Simulation summary

formula & method & remark & breaking Sc-H bond distance at the TS [angstrom] & length of the forming H-H bond at the TS [angstrom] & ν‡ (magnitude of the imaginary frequency, fixed slab) [cm^-1] & transition-state net Bader charge of the adsorbate [e] & ZPE correction to the forward barrier [eV] \\
\hline
ScHCl$_{2}$ + H → ScCl$_{2}$ + H$_{2}$ reaction with all species adsorbed on Al/Sc-terminated Al$_{3}$Sc(111) & rev-vdW-DF2 & the saddle is only one stage's, and another may be higher; DFT didn't follow the whole path & 2.05 & 1.05 & 630 & -0.73 & -0.04 \\